DFT results

- Zr4YN4 in I4/m, No. 87, P(N) defect, 1 out of 16: LDA (remark: doubtful: it includes the strain energy of another functional's geometry) ΔE_sub 3.2 eV
- Ni2U in P6_3/mmc, No. 194, neutral V(Ni) defect (site 1 of 2), 36-atom supercell: PBEsol average outward relaxation of the first-neighbor shell around the defect -0.026 Å, largest host-atom relaxation distance 0.080 Å